DFT results

With PBEsol on HSE06 geometries, we obtain for the point defect Mn_Zr in baddeleyite (ZrO2) (charge 0, spin 3/2, about C1 symmetry, nucleus: Zr with 7 O at 2.06 to 2.28 Å, 3.3 Å from the atom with the most spin) (remark: hardly checked against measurements for such a metal; the isotropic part is numerically unsure by about 3 MHz; the isotropic part lacks core polarization) an isotropic ⁹¹Zr hyperfine coupling a of -4.19 MHz. With DFT (LDA), we obtain for SrZrO3 (perovskite, 8 f.u.) with Sc-for-Zr substitution (×1) and interstitial H (×1) (most stable configuration found, fully relaxed, P1 symmetry, pseudocubic a ≤ b ≤ c) (remark: the same calculation in PBEsol on the r2SCAN+rVV10 structure missed its lab check) an optical permittivity along a of 4.63, an optical permittivity along b of 4.62 and an optical permittivity along c of 4.54. With transition-state theory on HSE06-D3(BJ)//r²SCAN+rVV10, we obtain for the reaction O-AlMeCl* + NH3 → O-AlCl(NH2)* + CH4 (co-reactant's ligand exchange; following O-H* + AlMe2Cl → O-AlMeCl* + CH4; the grafted Al is bonded to one O and one OH of the surface) on hydroxylated (101) surface of α-cristobalite SiO2, 4.9 OH nm⁻², all single silanols (1.63 nm² surface cell) (remark: r2SCAN+rVV10 missed its lab check on barriers) a log10 of the rate of crossing the barrier in s⁻¹ (from the gas at 1 Torr, per free site, 400 °C) of 0.8, a log10 of the rate constant of crossing the barrier in s⁻¹ (from the adsorbed state, 100 °C) of -5.3, a log10 of the rate constant of crossing the barrier in s⁻¹ (from the adsorbed state, 200 °C) of -1.8, a log10 of the rate constant of crossing the barrier in s⁻¹ (from the adsorbed state, 300 °C) of 0.6 and a log10 of the rate constant of crossing the barrier in s⁻¹ (from the adsorbed state, 400 °C) of 2.2. Calculations on an O atom (bonded to 4 Zn; 3.23 Å from the defect) at interstitial H (charge -1; as H on metal; nearest metals Zn at 1.6 Å, Zn at 1.7 Å, Zn at 2.9 Å, Zn at 3.2 Å and Zn at 3.2 Å) in amorphous oxide of In and Zn in the atomic ratio 1:5 with LAK on r²SCAN geometries (remark: such values missed their lab check; a learned potential made the glass; usually not the lowest form at this charge; includes a lasting rearrangement of the glass) yield a quadrupole coupling C_Q of ¹⁷O of -2.24 MHz. With r²SCAN+rVV10, we obtain for an In dangling bond (backed by two P and one O) near the interface of Al2O3 on In-terminated InP(001) (0.5 Å into the InP from interface 1, the upper cation-terminated (001) face of InP against Al2O3, total charge 0, reaction: In• + HCl → In-Cl + H) (remark: one path at one site in one model; the released atom ends up bonded, not free; a higher saddle may be missing; not checked against measurements) a forward barrier of 0.62 eV. Calculations on a free-standing (011) film of 8 cation layers cut from polar orthorhombic (Pca21) HfO2 (polar axis c, bare) with r²SCAN+rVV10 (remark: not checked against measurements; it may have no barrier to the lower form; only metastable; the k-mesh can miss a band edge) yield an electron affinity (from the bulk band edge, polarization's positive face) of 0.31 eV and an electron affinity (from the bulk band edge, polarization's negative face) of 2.37 eV. Calculations on the reaction AlH3F* → AlH3* + F* on Al-terminated D023-ZrAl3(110) with optB88-vdW//rev-vdW-DF2 (remark: this method puts whole depositions too far uphill) yield a reaction energy (each species adsorbed separately) of -0.21 eV. With r²SCAN+rVV10//rev-vdW-DF2, we obtain for CCCC adsorbed on Sc/Si-terminated ScSi(010) (axes c < a < b) (remark: the same calculation in rev-vdW-DF2 missed its lab check) a formation energy (against CH4(g) and H2(g)) of 7.47 eV. With HSE06 on r²SCAN geometries, we obtain for interstitial Co in amorphous AlN (q = +1, mean over supercells) (remark: not checked against measurements; a learned potential made the glass; a saddle is unconfirmed) a barrier to migrate 10 Å from its lowest site of 2.61 eV. Calculations on the H_i–V_Ge complex in Ge (at the measured lattice, charge 0, spin 1/2, about Cs symmetry, nucleus: Ge with 4 Ge at 2.45 Å, 4.14 Å from the atom with the most spin) with DFT-HSE06 (remark: probably depends on the cell's size; sensitive to the k-mesh; rough, as it's sensitive to the k-mesh; the isotropic part lacks core polarization) yield a principal ⁷³Ge hyperfine value (smallest in size) of -4.34 MHz, a principal ⁷³Ge hyperfine value (middle in size) of -4.48 MHz and a principal ⁷³Ge hyperfine value (largest in size) of -10.7 MHz. Calculations on a single Al adatom on monolayer WS2 with DFT-PBEsol (remark: the same calculation in r2SCAN+rVV10 missed its lab check on barriers) yield a hopping diffusion barrier in the easiest direction of 0.212 eV. Calculations on Mo(C6H6)(CO)3 adsorbed on Mo(110) precovered with 1.7 C6H6 per nm² (1.75 nm² cell) with rev-vdW-DF2 yield a shortest bond from adsorbate Mo to surface Mo of 2.83 Å, a shortest bond from adsorbate C to surface Mo of 2.15 Å, a shortest bond from adsorbate O to surface Mo of 2.14 Å, a longest Mo-C bond length within the adsorbate of 2.37 Å, a longest C-C bond length within the adsorbate of 1.43 Å and a longest C-O bond length within the adsorbate of 1.37 Å. Calculations on an O atom (bonded to 2 Ga and 1 Zn; 2.91 Å from the defect) at an O vacancy (charge 0; the missing O was bonded to 2 Ga and 1 Zn; nearest metals Ga at 1.5 Å, Ga at 1.6 Å, Zn at 3.3 Å, Ga at 3.3 Å and Ga at 3.5 Å) in amorphous oxide of Ga and Zn in the atomic ratio 2:1 with DFT-r2SCAN (remark: such values missed their lab check; a learned potential made the glass) yield a quadrupole coupling C_Q of ¹⁷O of 3.15 MHz and a field-gradient asymmetry η of 0.15. With TASK on r²SCAN geometries, we obtain for silicon-doped GaAlAs2 (P-4m2) containing 3.4×10²⁰ cm⁻³ of substitutional Si_Al (3.12% of that sublattice) (ordered alloy phase, periodic dopants in the neutral charge state, undoped r2SCAN lattice vectors, spin-orbit effects omitted) (remark: the same calculation in HSE06 missed its lab check) a theoretical change in the band gap (undoped host with as many electrons in jellium) of -0.008 eV. With HSE06 on r²SCAN geometries, we obtain for an O atom (bonded to 2 In and 1 Ga; 3.44 Å from the defect) at interstitial H (charge +1; as a hydroxyl; nearest metals Ga at 2.5 Å, Ga at 2.6 Å, In at 2.8 Å, Ga at 2.8 Å and In at 2.9 Å) in amorphous In-Ga oxide (In:Ga = 1:5) (remark: such values missed their lab check; a learned potential made the glass) a quadrupole coupling C_Q of ¹⁷O of 5.96 MHz. Calculations on vacancy-mediated migration of Os in tantalum silicide (TaSi2) [No. 180] (on the Ta sublattice, in a pair with one Ta vacancy) with DFT-r2SCAN (remark: this method missed its lab check; an upper bound) yield an activation energy of diffusion at a fixed vacancy concentration of 5.61 eV. Calculations on the H_i–O_P complex in gallium phosphide (GaP) (charge +1, spin 1/2, about Cs symmetry, nucleus: P with 4 Ga at 2.33 to 2.36 Å, 2.33 Å from the atom with the most spin, mean of 2 alike) with DD-PBE0 on HSE06 geometries (remark: this charge is never the stable one; the isotropic part lacks core polarization) yield an isotropic ³¹P hyperfine coupling a of 39.0 MHz and an axial ³¹P hyperfine coupling b (A∥ = a + 2b) of 15.5 MHz. With PBEsol on r²SCAN+rVV10 geometries, we obtain for rocksalt ZnO with 1 Zn replaced by Be in a supercell of 16 formula units (fully optimized at 0 GPa, space group R3m, pseudocubic axes chosen so that a ≤ b ≤ c) (remark: not checked against measurements) a mean Born effective charge of Zn along a of 2.38 e, a mean Born effective charge of Zn along b of 2.38 e, a mean Born effective charge of Zn along c of 2.38 e, a mean Born effective charge of Be along a of 2.06 e, a mean Born effective charge of Be along b of 2.06 e and a mean Born effective charge of Be along c of 2.06 e. Calculations on a layer of surface-bound methylcyclopentadienyl groups on (100)-oriented iridium (surface cell area 1.19 nm²) with rev-vdW-DF2 (remark: not checked against measurements) yield a mean formation energy per adsorbate (0.8 per nm², against CH4(g) and H2(g)) of 3.30 eV, a mean formation energy per adsorbate (1.7 per nm², against CH4(g) and H2(g)) of 3.35 eV, a mean formation energy per adsorbate (2.5 per nm², against CH4(g) and H2(g)) of 3.57 eV and a mean formation energy per adsorbate (3.4 per nm², against CH4(g) and H2(g)) of 3.89 eV. Calculations on the product complex of the gas-phase abstraction Nb(CH3O)5 + O → Nb(CH3O)4(HCHO) + OH (triplet) with PBE0-D3(BJ)//ωB97X-D3(BJ) (remark: not checked against measurements) yield an enthalpy at 298 K relative to the separated reactants of -150.5 kJ/mol. With PBE0-D3(BJ)//ωB97X-D3(BJ), we obtain for the gas-phase dissociative electron attachment e⁻ + La(NEtMe)2(OH) → La(NEtMe)(OH) + NEtMe⁻ (remark: not checked against measurements) a thermochemical threshold energy at 0 K of 2.73 eV. With DFT-r2SCAN, we obtain for Si self-diffusion in bulk diamond-cubic Si (charge state 0) (remark: not checked against measurements) a migration barrier of the Si self-interstitial of 0.28 eV. Calculations on the band of the antisymmetric W-F stretch of F bonded to W (the higher in wavenumber of 2 such; one mode per cell) at the reacting site before the step O-WF5* + H2O → O-WF4(OH)* + HF (earlier: WF6 binds at O-H and loses F as HF) on amorphous InGaZnO4 surface model (OH coverage = 6.9 nm⁻²) (cell area 1.2 nm²) with r²SCAN+rVV10 (remark: not checked against measurements; one small patch, and a learned potential made the glass; less sure, as it couples to atoms that were held) yield an infrared intensity (per cell, field normal to the surface) of 1.7 km/mol. With r²SCAN+rVV10//rev-vdW-DF2, we obtain for the reaction SiH2I2* → SiHI2* + H* on Co/Si-terminated CoSi(100) precovered with 5.1 I per nm² (1.17 nm² cell) (remark: the same calculation in rev-vdW-DF2 missed its lab check on clean surfaces' barriers; the layer rearranges into a higher form than its reference, and a lower one may exist; the search may have missed a lower arrangement of the layer; the slab's lower magnetic state isn't used) a reverse activation barrier from the separately adsorbed products of 0.21 eV.